Crystal & Space group & Case & Theory & Remark & Result \\
\hline
orthorhombic PdSb2 & Pnnm & +2.4% uniaxial deformation along [010], cell otherwise fixed & optB86b-vdW & - & density of electronic states g(E) within roughly 0.2 eV on either side of the Fermi level 0.417 states/eV per atom; strain-induced change in total energy 6.909 meV per atom; uniaxial stress (tension positive) 3.724 GPa \\
hcp Ru & P63/mmc & ε_[11-20] = -3%, uniaxial & DFT-HSE06 & - & density of electronic states g(E) within roughly 0.2 eV on either side of the Fermi level 0.623 states/eV per atom; average Fermi velocity 8.288 10⁵ m/s; uniaxial stress (tension positive) -20.68 GPa \\
rhombohedral La2AsTe & R-3m & +0.5% isotropic strain within the (11-20) plane & DFT-r2SCAN & - & density of electronic states g(E) within roughly 0.2 eV on either side of the Fermi level 0.443 states/eV per atom; average Fermi velocity 5.344 10⁵ m/s; strain-induced change in total energy 0.575 meV per atom; average in-plane stress (σxx + σyy)/2 (tensile > 0) 0.576 GPa \\
tetragonal CuAuCa2 & P4/mmm & - & r2SCAN+SOC & - & density of electronic states g(E) within roughly 0.2 eV on either side of the Fermi level 0.647 states/eV per atom; average Fermi velocity 5.903 10⁵ m/s \\
tetragonal Zn2Ca3Na & P4mm & with the lattice vectors of SrCa3Zn2 & DFT-r2SCAN & - & density of electronic states g(E) within roughly 0.2 eV on either side of the Fermi level 0.703 states/eV per atom \\
tetragonal Ag2Sc3Mg & P4/mmm & - & DFT (LDA) & - & density of electronic states g(E) within roughly 0.2 eV on either side of the Fermi level 0.997 states/eV per atom \\
tetragonal In3CuSb2S2 & P-4m2 & - & WC & - & density of electronic states g(E) within roughly 0.2 eV on either side of the Fermi level 0.162 states/eV per atom \\
orthorhombic HfSi & Cmcm & with the lattice vectors of TiSi & DFT-r2SCAN & - & density of electronic states g(E) within roughly 0.2 eV on either side of the Fermi level 0.215 states/eV per atom; average Fermi velocity 6.176 10⁵ m/s; orientationally averaged unscreened plasma frequency 4.338 eV; ⟨ρλ⟩ (orientational average) 19.98 10⁻¹⁶ Ω m² \\
tetragonal AuCaSr2 & P4mm & - & DFT-r2SCAN & - & density of electronic states g(E) within roughly 0.2 eV on either side of the Fermi level 0.823 states/eV per atom; orientationally averaged unscreened plasma frequency 3.572 eV; intraband plasma frequency ωp (E ∥ ab) 3.403 eV; Drude plasma frequency for light polarized along c 3.889 eV; ⟨ρλ⟩ (orientational average) 22.32 10⁻¹⁶ Ω m²; ρλ perpendicular to the c-axis 22.68 10⁻¹⁶ Ω m² \\
NbFeCoSi & F-43m & - & DFT-PBEsol & - & density of electronic states g(E) within roughly 0.2 eV on either side of the Fermi level 0.325 states/eV per atom; average Fermi velocity 2.574 10⁵ m/s; degree of spin polarisation around EF 86.04 %; polycrystalline shear modulus in the Voigt-Reuss-Hill approximation 78.77 GPa; VRH Young's modulus 213.2 GPa; single-crystal elastic constant C11 317.4 GPa \\
Ba2ScTiO6 & Fm-3m & - & DFT-r2SCAN & - & density of electronic states g(E) within roughly 0.2 eV on either side of the Fermi level 0.676 states/eV per atom; polycrystalline shear modulus in the Voigt-Reuss-Hill approximation 86.70 GPa; VRH Young's modulus 218.5 GPa; single-crystal elastic constant C11 274.5 GPa; single-crystal elastic constant C12 90.47 GPa; single-crystal elastic constant C44 83.32 GPa \\
trigonal MoTaS3Te & P3m1 & +2% isotropic strain within the (0001) plane & r2SCAN+SOC & doubtful: a missing or small moment may come from starting with too little spin, or none & density of electronic states g(E) within roughly 0.2 eV on either side of the Fermi level 0.481 states/eV per atom; largest local spin magnetic moment μ_spin 0.025 μ_B \\
tetragonal Pt2YBa & P4/mmm & with the lattice vectors of CaYPt2 & DFT-HSE06 & - & density of electronic states g(E) within roughly 0.2 eV on either side of the Fermi level 0.281 states/eV per atom; average Fermi velocity 8.100 10⁵ m/s \\
MgCu4Sn-type Ni4LaMg & - & - & DFT-PBEsol & - & density of electronic states g(E) within roughly 0.2 eV on either side of the Fermi level 0.985 states/eV per atom; orientationally averaged unscreened plasma frequency 3.350 eV; ⟨ρλ⟩ (orientational average) 11.37 10⁻¹⁶ Ω m² \\
rhombohedral In2Ir3Zr2 & R-3m & - & r2SCAN+SOC & - & density of electronic states g(E) within roughly 0.2 eV on either side of the Fermi level 0.285 states/eV per atom \\
Ta2AgCu5 & P4/mmm & - & DFT-r2SCAN & - & density of electronic states g(E) within roughly 0.2 eV on either side of the Fermi level 0.349 states/eV per atom \\
tetragonal Bi2Cd4O & I4/mmm & - & DFT-HSE06 & - & density of electronic states g(E) within roughly 0.2 eV on either side of the Fermi level 0.205 states/eV per atom \\
tetragonal V2HfN & P4/nmm & - & DFT-PBEsol & - & density of electronic states g(E) within roughly 0.2 eV on either side of the Fermi level 0.809 states/eV per atom \\
orthorhombic InMnNO & Pmc21 & - & DFT (LDA) & not the ground state & density of electronic states g(E) within roughly 0.2 eV on either side of the Fermi level 0.177 states/eV per atom; degree of spin polarisation around EF 59.29 %; largest local spin magnetic moment μ_spin 4.172 μ_B \\
Hf5Pd3 & P4/mmm & - & PBEsol+SOC & - & density of electronic states g(E) within roughly 0.2 eV on either side of the Fermi level 0.806 states/eV per atom \\
LuAg2Al & Fm-3m & - & DFT-PBEsol & - & density of electronic states g(E) within roughly 0.2 eV on either side of the Fermi level 0.359 states/eV per atom; average Fermi velocity 7.064 10⁵ m/s; orientationally averaged unscreened plasma frequency 5.280 eV; ⟨ρλ⟩ (orientational average) 13.55 10⁻¹⁶ Ω m² \\
hexagonal RuB & P-6m2 & - & TPSS & - & density of electronic states g(E) within roughly 0.2 eV on either side of the Fermi level 0.270 states/eV per atom; average Fermi velocity 6.730 10⁵ m/s \\
Hf3Pb & Pm-3m & - & revTPSS & - & density of electronic states g(E) within roughly 0.2 eV on either side of the Fermi level 1.005 states/eV per atom; average Fermi velocity 3.244 10⁵ m/s \\
Ti3S2Se4 & P3m1 & - & DFT (LDA) & - & density of electronic states g(E) within roughly 0.2 eV on either side of the Fermi level 0.321 states/eV per atom \\